Computed values

| formula | space group | system | theory | calculated Eg [eV] |
|---|---|---|---|---|
| W2Co3Pt4 | C2/m | (110) surface, 10.3 Å film | HSEsol | 0.00 |
| tetragonal SrNi2Si2N(100) | I4/mmm, tetragonal | t_film = 5.7 Å | HSE06 | 0.00 |
| tetragonal IrCuO4 | I4_1md, tetragonal | - | HISS | 0.00 |
| TiCoAgAl | P4mm | (110) surface, 16.1 Å film | HSE12s | 0.00 |
| rhombohedral KLi2As(11-20) | R-3m, rhombohedral | t_film = 11.0 Å | HSE06 | 1.00 |
| orthorhombic Y6AsPSb4 | Cmmm, orthorhombic | - | r²SCAN | 0.00 |
| orthorhombic CaHOF | Pmn2_1, orthorhombic | - | r2SCAN+rVV10 | 5.70 |
| orthorhombic La2PTe | Pmmn, orthorhombic | - | HSE03 | 0.00 |
| orthorhombic Zn2ZrGe2(001) | Cmcm, orthorhombic | t_film = 3.8 Å | HSE06 | 0.00 |
| orthorhombic Pb8Sn2Se3S3Te4 | Amm2, orthorhombic | - | LDA | 0.42 |
| trigonal SrLa2(10-10) | P-3m1, trigonal | t_film = 9.8 Å | r²SCAN | 0.00 |
| tetragonal LaPt2ZnSi(100) | P4/nmm, tetragonal | t_film = 4.2 Å | rev-vdW-DF2 | 0.00 |
| tetragonal LaNi4Zn2 | I4/mmm, tetragonal | - | WC | 0.00 |
| tetragonal Ta2TiO6(001) | P4_2/mnm, tetragonal | t_film = 17.8 Å | HSE06 | 0.00 |
| tetragonal Y5RuCu4(110) | P4/mmm, tetragonal | t_film = 7.2 Å | HSE06 | 0.00 |
| rhombohedral Mg2Zn3Se2Te3(11-20) | R3m, rhombohedral | t_film = 8.5 Å | HISS+SOC | 2.88 |